Relaxed structures from a DFT study of the ligand transfer F* + AlCl(CH3)2 → CH3* + AlFCl(CH3), which hands CH3 to a top In atom (originally bonded to 6 F; already with 2 CH3 in place of as many F) on InF3(01-12)

They can include metastable forms and reference structures, such as a clean host or a free molecule. Learned potentials proposed many of the starting structures, and made any amorphous part.

A slab (C2F70H6In24), relaxed in r2SCAN+rVV10 with the first 24 atoms held:
102
Lattice="11.4597 0 0 5.7299 10.2496 0 0 0 27.5" pbc="T T F"
F 4.925 1.24 6.003
F 10.655 1.24 6.003
F 7.801 6.435 6
F 13.531 6.436 6
F 10.554 8.828 6.565
F 16.284 8.828 6.565
F 7.689 9.105 6.56
F 13.419 9.105 6.56
F 5.389 3.709 6.727
F 11.118 3.709 6.727
F 2.524 3.971 6.723
F 8.254 3.971 6.723
In 0.406 0.037 7.272
In 6.136 0.037 7.272
F 1.966 1.437 7.312
F 7.696 1.437 7.312
In 3.796 2.465 7.317
In 9.526 2.465 7.317
In 6.662 5.218 7.319
In 12.392 5.218 7.319
F 4.825 6.239 7.313
F 10.555 6.239 7.314
In 9 7.645 7.278
In 14.73 7.645 7.277
F 7.52 6.765 8.442
F 4.708 0.977 8.477
F 10.483 1.03 8.497
F 13.299 6.713 8.458
F 9.608 8.41 9.111
F 15.371 8.359 9.129
F 12.465 9.549 9.117
F 3.717 3.327 9.205
F 9.412 3.354 9.176
F 6.587 4.343 9.203
F 12.391 4.269 9.168
F 6.773 9.664 9.192
F 11.586 6.725 10.405
F 8.733 5.907 10.536
F 8.72 0.837 10.566
F 14.523 5.892 10.604
F 5.871 6.795 10.58
F 3.012 0.853 10.701
F 5.951 1.735 10.665
F 11.698 1.734 10.812
In 9.805 2.534 11.048
In 9.811 7.584 11.003
In 4.102 2.563 11.105
In 6.925 5.1 11.139
In 12.673 5.086 11.08
In 15.515 7.639 11.099
In 12.656 10.211 11.089
In 6.958 10.224 11.243
F 10.799 4.295 11.446
F 13.636 8.427 11.445
F 8.035 3.439 11.64
F 5.086 4.299 11.61
F 10.88 9.261 11.607
F 16.612 9.325 11.612
F 2.33 3.451 11.708
F 8.076 8.522 11.676
F 10.216 6.625 12.808
F 4.372 1.782 13.022
F 9.871 1.837 13.007
F 12.968 5.885 12.999
F 7.255 5.954 13.029
F 4.344 6.817 12.996
F 7.033 0.609 13.058
F 1.425 0.597 13.281
F 11.934 3.51 13.611
H 9.876 9.79 13.586
F 14.844 9.218 13.669
F 6.406 3.531 13.764
H 8.435 8.866 14.128
C 9.427 9.233 14.401
F 3.573 4.114 14.499
In 10.396 7.41 14.721
F 6.063 8.71 14.659
In 10.422 2.703 14.811
F 9.098 4.247 14.754
In 13.114 4.797 14.78
In 4.93 2.551 14.878
In 7.173 5.103 14.933
In 15.724 7.727 14.864
F 12.32 8.461 14.871
In 13.471 10.184 14.904
H 9.544 9.763 15.341
In 1.569 0.128 15.353
F 8.638 1.709 15.471
F 11.418 5.865 15.468
F 14.213 6.405 15.519
F 5.986 0.895 15.584
F 11.134 0.976 15.56
F 3.162 1.744 15.588
F 5.568 6.264 15.57
F 8.495 6.564 15.594
F 12.043 3.479 16.063
F 6.104 3.749 16.204
F 14.751 9.062 16.19
H 7.77 8.597 17.306
C 7.622 9.676 17.347
H 8.493 10.169 17.772
H 6.737 9.906 17.938

A slab (AlC4ClF70H12In24), relaxed in r2SCAN+rVV10 with the first 24 atoms held:
112
Lattice="11.4597 0 0 5.7299 10.2496 0 0 0 27.5" pbc="T T F"
F 4.925 1.24 6.003
F 10.655 1.24 6.003
F 7.801 6.435 6
F 13.531 6.436 6
F 10.554 8.828 6.565
F 16.284 8.828 6.565
F 7.689 9.105 6.56
F 13.419 9.105 6.56
F 5.389 3.709 6.727
F 11.118 3.709 6.727
F 2.524 3.971 6.723
F 8.254 3.971 6.723
In 0.406 0.037 7.272
In 6.136 0.037 7.272
F 1.966 1.437 7.312
F 7.696 1.437 7.312
In 3.796 2.465 7.317
In 9.526 2.465 7.317
In 6.662 5.218 7.319
In 12.392 5.218 7.319
F 4.825 6.239 7.313
F 10.555 6.239 7.314
In 9 7.645 7.278
In 14.73 7.645 7.277
F 4.712 0.983 8.475
F 10.451 1.002 8.484
F 7.552 6.734 8.457
F 13.303 6.705 8.463
F 9.617 8.391 9.117
F 15.364 8.378 9.12
F 12.47 9.555 9.118
F 3.697 3.338 9.198
F 9.497 3.382 9.178
F 6.606 4.319 9.188
F 12.358 4.273 9.181
F 6.769 9.641 9.178
F 11.565 6.674 10.435
F 5.854 6.78 10.52
F 8.73 0.847 10.597
F 3.014 0.851 10.632
F 5.96 1.741 10.646
F 8.769 5.883 10.587
F 14.534 5.894 10.61
F 11.706 1.727 10.729
In 9.834 2.546 11.048
In 9.813 7.597 11.028
In 4.1 2.55 11.086
In 6.923 5.1 11.116
In 12.7 5.068 11.087
In 15.523 7.654 11.081
In 12.658 10.219 11.092
In 6.969 10.234 11.219
F 13.631 8.424 11.426
F 8.044 3.43 11.579
F 5.078 4.296 11.567
F 10.874 9.282 11.603
F 16.625 9.333 11.607
F 2.318 3.408 11.727
F 10.926 4.187 11.709
F 8.069 8.531 11.671
F 10.228 6.709 12.852
F 4.377 1.738 12.981
F 9.974 1.83 12.995
F 13.029 5.777 13.026
F 7.149 6.04 12.975
F 4.37 6.901 12.992
F 6.966 0.597 13.071
F 1.49 0.676 13.213
F 14.792 9.286 13.643
F 6.438 3.519 13.67
H 9.827 9.721 13.759
F 8.991 4.329 14.226
F 12.154 3.289 14.32
H 8.374 8.819 14.34
F 3.807 4.25 14.376
F 6.103 8.912 14.597
C 9.377 9.174 14.583
In 4.984 2.553 14.797
In 10.172 2.792 14.814
In 7.13 5.129 14.846
In 10.37 7.338 14.838
In 15.82 7.891 14.83
In 13.374 4.893 14.872
In 13.385 10.151 14.918
F 12.289 8.405 14.967
In 1.539 0.379 15.302
F 11.432 5.68 15.268
F 8.42 1.771 15.37
F 3.154 1.894 15.465
F 5.652 6.414 15.539
F 14.319 6.622 15.487
H 9.499 9.695 15.527
F 5.898 0.862 15.593
F 11.077 1.182 15.64
F 8.523 6.407 15.676
F 6.116 3.783 16.128
F 14.802 9.205 16.17
F 10.221 3.743 16.716
Cl 13.285 4.097 17.231
H 7.699 8.893 17.313
C 7.521 9.969 17.326
H 11.636 6.996 17.487
H 9.873 6.707 17.58
H 2.635 0.238 17.778
H 6.607 10.187 17.874
Al 11.132 4.524 18.018
C 10.844 6.464 18.027
H 10.827 6.881 19.038
H 11.218 2.339 19.339
C 11 3.382 19.582
H 9.993 3.408 20.01
H 11.691 3.683 20.374

A slab (AlC4ClF70H12In24), relaxed in r2SCAN+rVV10 with the first 24 atoms held:
112
Lattice="11.4597 0 0 5.7299 10.2496 0 0 0 27.5" pbc="T T F"
F 4.925 1.24 6.003
F 10.655 1.24 6.003
F 7.801 6.435 6
F 13.531 6.436 6
F 10.554 8.828 6.565
F 16.284 8.828 6.565
F 7.689 9.105 6.56
F 13.419 9.105 6.56
F 5.389 3.709 6.727
F 11.118 3.709 6.727
F 2.524 3.971 6.723
F 8.254 3.971 6.723
In 0.406 0.037 7.272
In 6.136 0.037 7.272
F 1.966 1.437 7.312
F 7.696 1.437 7.312
In 3.796 2.465 7.317
In 9.526 2.465 7.317
In 6.662 5.218 7.319
In 12.392 5.218 7.319
F 4.825 6.239 7.313
F 10.555 6.239 7.314
In 9 7.645 7.278
In 14.73 7.645 7.277
F 4.711 0.983 8.475
F 10.452 1.003 8.485
F 7.553 6.734 8.458
F 13.303 6.704 8.464
F 9.618 8.39 9.119
F 15.362 8.378 9.12
F 12.468 9.553 9.118
F 3.696 3.338 9.198
F 9.498 3.384 9.176
F 6.605 4.319 9.187
F 12.356 4.272 9.181
F 6.768 9.639 9.177
F 11.565 6.675 10.437
F 5.852 6.78 10.519
F 8.728 0.847 10.592
F 3.014 0.85 10.631
F 5.96 1.742 10.643
F 8.77 5.884 10.589
F 14.533 5.894 10.61
F 11.706 1.727 10.73
In 9.833 2.546 11.046
In 9.813 7.598 11.031
In 4.099 2.549 11.085
In 6.922 5.101 11.115
In 12.7 5.067 11.086
In 15.522 7.654 11.081
In 12.656 10.22 11.091
In 6.969 10.233 11.218
F 13.632 8.426 11.431
F 8.043 3.431 11.576
F 5.077 4.296 11.565
F 10.874 9.284 11.608
F 16.625 9.333 11.607
F 2.318 3.406 11.728
F 10.926 4.185 11.711
F 8.069 8.532 11.674
F 10.227 6.712 12.855
F 4.378 1.733 12.978
F 9.969 1.831 12.992
F 13.029 5.77 13.025
F 7.146 6.042 12.974
F 4.368 6.902 12.993
F 6.972 0.604 13.068
F 1.487 0.671 13.214
F 14.801 9.292 13.646
F 6.437 3.52 13.666
H 9.804 9.727 13.79
F 8.99 4.33 14.223
F 12.155 3.274 14.335
F 3.808 4.248 14.371
H 8.361 8.806 14.372
F 6.106 8.905 14.618
C 9.362 9.168 14.611
In 4.985 2.55 14.794
In 10.166 2.79 14.813
In 7.127 5.128 14.843
In 10.37 7.336 14.841
In 15.817 7.89 14.832
In 13.375 4.886 14.87
F 12.288 8.404 14.94
In 13.385 10.152 14.915
In 1.53 0.389 15.304
F 11.432 5.675 15.262
F 8.409 1.776 15.37
F 3.154 1.897 15.462
F 5.644 6.406 15.538
F 14.314 6.619 15.484
F 5.894 0.855 15.588
F 11.05 1.16 15.62
H 9.484 9.678 15.561
F 8.519 6.401 15.676
F 6.115 3.778 16.125
F 14.789 9.198 16.172
F 10.23 3.737 16.718
Cl 13.293 4.097 17.233
C 7.5 10.025 17.345
H 7.707 8.955 17.358
H 11.633 6.999 17.473
H 9.872 6.7 17.581
H 2.592 0.327 17.797
H 6.572 10.229 17.875
Al 11.14 4.525 18.018
C 10.849 6.464 18.02
H 10.837 6.884 19.03
H 11.208 2.351 19.361
C 11.005 3.4 19.593
H 10.001 3.444 20.026
H 11.704 3.7 20.378

A slab (AlC4ClF70H12In24), relaxed in r2SCAN+rVV10 with the first 24 atoms held:
112
Lattice="11.4597 0 0 5.7299 10.2496 0 0 0 27.5" pbc="T T F"
F 4.925 1.24 6.003
F 10.655 1.24 6.003
F 7.801 6.435 6
F 13.531 6.436 6
F 10.554 8.828 6.565
F 16.284 8.828 6.565
F 7.689 9.105 6.56
F 13.419 9.105 6.56
F 5.389 3.709 6.727
F 11.118 3.709 6.727
F 2.524 3.971 6.723
F 8.254 3.971 6.723
In 0.406 0.037 7.272
In 6.136 0.037 7.272
F 1.966 1.437 7.312
F 7.696 1.437 7.312
In 3.796 2.465 7.317
In 9.526 2.465 7.317
In 6.662 5.218 7.319
In 12.392 5.218 7.319
F 4.825 6.239 7.313
F 10.555 6.239 7.314
In 9 7.645 7.278
In 14.73 7.645 7.277
F 4.711 0.98 8.473
F 10.455 1.004 8.485
F 7.556 6.731 8.459
F 13.305 6.695 8.468
F 9.618 8.385 9.122
F 15.361 8.372 9.124
F 12.474 9.55 9.114
F 3.69 3.327 9.207
F 9.506 3.389 9.175
F 12.361 4.246 9.162
F 6.6 4.335 9.195
F 6.766 9.627 9.17
F 11.561 6.678 10.438
F 5.863 6.796 10.537
F 3.004 0.862 10.618
F 8.733 0.859 10.595
F 5.959 1.743 10.641
F 8.773 5.892 10.61
F 14.554 5.893 10.595
F 11.703 1.726 10.742
In 12.716 5.068 11.038
In 9.817 7.61 11.045
In 4.102 2.544 11.101
In 9.833 2.566 11.055
In 6.921 5.112 11.129
In 15.525 7.659 11.093
In 12.661 10.223 11.084
In 6.968 10.226 11.201
F 13.635 8.427 11.431
F 8.033 3.436 11.568
F 5.078 4.293 11.573
F 10.875 9.299 11.608
F 16.624 9.339 11.613
F 10.95 4.201 11.701
F 8.063 8.529 11.67
F 2.323 3.418 11.751
F 10.19 6.779 12.899
F 4.372 1.69 12.981
F 9.968 1.898 13.001
F 13.018 5.769 12.977
F 7.156 6.007 13.011
F 4.382 6.88 12.993
F 7.008 0.596 13.058
F 1.522 0.606 13.21
F 6.432 3.483 13.673
F 14.84 9.246 13.658
H 9.647 9.718 14.133
F 8.999 4.267 14.246
F 3.808 4.184 14.347
F 12.215 3.088 14.527
H 8.282 8.665 14.729
F 6.171 8.786 14.744
In 5.007 2.486 14.803
In 13.376 4.82 14.768
F 12.287 8.332 14.805
In 10.138 2.718 14.898
In 7.14 5.066 14.873
In 10.377 7.283 14.916
In 15.832 7.836 14.853
C 9.269 9.083 14.931
In 13.386 10.087 14.893
F 11.408 5.542 15.162
In 1.468 0.437 15.29
F 10.841 0.866 15.326
F 8.322 1.737 15.369
F 14.307 6.533 15.447
F 3.183 1.896 15.509
F 5.871 0.749 15.563
F 5.616 6.307 15.551
F 8.547 6.281 15.764
H 9.397 9.519 15.918
F 6.13 3.699 16.142
F 14.715 9.079 16.188
F 13.198 4.363 16.831
H 12.088 7.187 17.139
Cl 10.226 3.448 17.288
C 1.517 0.228 17.424
H 10.384 6.692 17.464
H 7.231 9.411 17.647
H 0.629 0.704 17.835
H 2.42 0.687 17.818
C 11.421 6.657 17.829
Al 11.981 4.785 18.041
H 11.426 7.225 18.763
H 12.761 2.916 19.591
C 12.494 3.968 19.722
H 13.359 4.472 20.161
H 11.69 4.008 20.463

A slab (C2F70H6In24), relaxed in r2SCAN+rVV10 with the first 24 atoms held:
102
Lattice="11.4597 0 0 5.7299 10.2496 0 0 0 27.5" pbc="T T F"
F 4.925 1.24 6.003
F 10.655 1.24 6.003
F 7.801 6.435 6
F 13.531 6.436 6
F 10.554 8.828 6.565
F 16.284 8.828 6.565
F 7.689 9.105 6.56
F 13.419 9.105 6.56
F 5.389 3.709 6.727
F 11.118 3.709 6.727
F 2.524 3.971 6.723
F 8.254 3.971 6.723
In 0.406 0.037 7.272
In 6.136 0.037 7.272
F 1.966 1.437 7.312
F 7.696 1.437 7.312
In 3.796 2.465 7.317
In 9.526 2.465 7.317
In 6.662 5.218 7.319
In 12.392 5.218 7.319
F 4.825 6.239 7.313
F 10.555 6.239 7.314
In 9 7.645 7.278
In 14.73 7.645 7.277
F 7.52 6.764 8.443
F 4.71 0.979 8.478
F 10.48 1.025 8.495
F 13.299 6.713 8.458
F 9.607 8.407 9.11
F 15.373 8.36 9.128
F 12.479 9.557 9.114
F 3.717 3.329 9.204
F 9.416 3.349 9.182
F 6.587 4.341 9.202
F 12.387 4.272 9.17
F 6.773 9.663 9.191
F 11.583 6.723 10.405
F 8.734 5.9 10.535
F 8.729 0.841 10.583
F 14.525 5.894 10.603
F 5.871 6.797 10.581
F 3.009 0.857 10.702
F 5.953 1.74 10.671
F 11.694 1.737 10.811
In 9.808 7.58 11.002
In 9.807 2.543 11.061
In 4.101 2.566 11.104
In 6.923 5.1 11.138
In 12.675 5.09 11.081
In 15.515 7.641 11.098
In 12.661 10.215 11.088
In 6.954 10.226 11.239
F 13.634 8.427 11.44
F 10.803 4.301 11.464
F 8.033 3.441 11.648
F 5.084 4.303 11.61
F 10.878 9.268 11.568
F 16.609 9.327 11.613
F 2.326 3.452 11.704
F 8.069 8.52 11.665
F 10.207 6.641 12.816
F 4.36 1.805 13.028
F 9.875 1.85 13.025
F 12.965 5.889 13.001
F 7.255 5.953 13.029
F 4.339 6.818 12.995
F 7.011 0.594 13.066
F 1.419 0.597 13.277
H 10.024 9.785 13.522
F 11.943 3.507 13.632
F 14.824 9.218 13.668
F 6.399 3.533 13.772
H 8.503 8.994 13.986
C 9.499 9.285 14.328
F 3.558 4.128 14.519
F 6.051 8.723 14.627
In 10.371 7.434 14.736
In 10.429 2.707 14.834
F 9.087 4.239 14.79
In 13.099 4.818 14.794
In 4.914 2.565 14.888
In 7.166 5.109 14.934
In 15.718 7.734 14.861
F 12.314 8.471 14.929
In 13.463 10.187 14.916
H 9.587 9.868 15.238
In 1.579 0.102 15.34
F 8.66 1.694 15.488
F 11.396 5.885 15.466
F 14.204 6.422 15.527
F 5.99 0.923 15.596
F 11.182 1.002 15.604
F 3.149 1.747 15.596
F 5.57 6.282 15.572
F 8.483 6.582 15.585
F 12.025 3.52 16.089
F 6.088 3.766 16.21
F 14.768 9.075 16.192
H 7.823 8.495 17.213
C 7.716 9.576 17.29
H 8.626 10.03 17.677
H 6.874 9.821 17.936

A slab (C3F69H9In24), relaxed in r2SCAN+rVV10 with the first 24 atoms held:
105
Lattice="11.4597 0 0 5.7299 10.2496 0 0 0 27.5" pbc="T T F"
F 4.925 1.24 6.003
F 10.655 1.24 6.003
F 7.801 6.435 6
F 13.531 6.436 6
F 10.554 8.828 6.565
F 16.284 8.828 6.565
F 7.689 9.105 6.56
F 13.419 9.105 6.56
F 5.389 3.709 6.727
F 11.118 3.709 6.727
F 2.524 3.971 6.723
F 8.254 3.971 6.723
In 0.406 0.037 7.272
In 6.136 0.037 7.272
F 1.966 1.437 7.312
F 7.696 1.437 7.312
In 3.796 2.465 7.317
In 9.526 2.465 7.317
In 6.662 5.218 7.319
In 12.392 5.218 7.319
F 4.825 6.239 7.313
F 10.555 6.239 7.314
In 9 7.645 7.278
In 14.73 7.645 7.277
F 7.511 6.765 8.444
F 4.713 0.979 8.481
F 10.488 1.049 8.497
F 13.275 6.735 8.453
F 9.54 3.526 9.081
F 15.351 8.32 9.144
F 9.642 8.358 9.135
F 12.454 9.493 9.105
F 3.713 3.339 9.197
F 6.618 4.328 9.184
F 6.806 9.679 9.169
F 12.355 4.39 9.255
F 8.631 0.966 10.261
F 8.845 5.96 10.515
F 5.986 1.782 10.619
F 11.786 1.836 10.602
F 5.928 6.812 10.614
F 3.031 0.872 10.738
F 14.492 5.934 10.684
F 11.666 6.772 10.71
In 9.868 2.545 10.855
In 6.97 0.007 11.026
In 4.147 2.573 11.088
In 7.012 5.116 11.087
In 15.558 7.63 11.124
In 9.827 7.669 11.1
In 1.198 0.052 11.215
In 12.694 5.054 11.248
F 16.555 9.403 11.406
F 8.118 3.434 11.468
F 5.13 4.334 11.548
F 10.905 9.384 11.575
F 2.371 3.384 11.736
F 10.883 4.164 11.704
F 8.071 8.631 11.718
F 13.82 8.632 11.671
F 9.764 1.543 12.652
F 7.623 5.902 12.911
F 7.229 0.726 12.972
F 4.513 1.742 13.007
F 10.165 6.897 12.999
F 4.471 6.918 13.055
F 0.822 0.727 13.164
F 13.231 5.619 13.205
F 6.622 3.573 13.494
F 12.177 3.345 14.026
F 15.576 9.337 13.967
F 12.295 8.497 14.09
In 10.809 1.878 14.36
H 9.419 9.986 14.386
F 9.453 3.637 14.51
In 13.637 9.924 14.636
In 5.398 2.488 14.71
In 7.773 4.862 14.721
In 10.485 7.624 14.926
F 3.609 3.357 15.02
In 4.574 7.552 15.048
In 13.295 4.72 15.122
F 6.165 6.186 15.161
C 9.343 9.382 15.291
F 9.065 1.203 15.363
F 6.231 0.78 15.468
F 11.804 6.19 15.528
H 8.308 9.092 15.461
F 3.415 5.964 15.616
F 9.002 6.181 15.639
F 11.76 1.162 15.985
F 6.651 3.567 16.001
F 14.313 8.513 15.993
H 9.726 9.925 16.151
F 5.654 8.59 16.424
F 12.866 3.843 16.816
In 0.039 0.046 17.817
H 9.117 1.289 17.885
H 2.623 0.686 17.959
H 8.201 9.161 18.062
H 14.607 9.786 18.056
C 9.475 0.387 18.378
C 7.804 10.112 18.413
H 9.392 0.504 19.458
H 7.902 10.167 19.496
